CuCrO₂ in C2/m, Hᵢ× defect, 32 atoms per supercell by r2SCAN meta-GGA => net spin moment of the cell 1 μB, largest spin moment on one atom 2.821 μB
Na2AcYSe4 in P2/m, neutral Ac-on-Y antisite, 32-atom cell, from the pure elements by MACE-MPA-0 (machine-learned potential) => defect formation energy -0.08 eV
In₅NP₃As (112̄0) surface in R3m, 6.1 Å thick layer by WC (remark: doubtful: it includes the strain energy of another functional's geometry) => surface energy 0.64 J/m²
Ti₂Ni₂Al (101) surface in P4/mbm, 9.6 Å thick layer by r2SCAN meta-GGA => density of states within about 0.2 eV of the Fermi level 0.721 states/eV per atom
Mn₃Fe₄ (101) surface in I4/mmm, 8.2 Å thick layer by MEAM (force field) => surface energy 2.12 J/m²
Sr₂NiCuAs₂ in P6̄m2, V(As)× defect (next to 3 Ni), 24-atom supercell, referenced to the pure elements by SG4 (remark: doubtful: it includes the strain energy of another functional's geometry) => defect formation energy 3.73 eV
Pb2Cd2SSe3 in P1 by HSE06 hybrid DFT => lattice constant a 4.221 Å, lattice constant b 7.318 Å, lattice constant c 7.987 Å
Pt₂NiAl₃ in R3m, Ga(Al) defect (site 2 of 3), doped with 8.33% gallium by GGA-PBEsol => density of states within about 0.4 eV of the Fermi level 0.506 states/eV per atom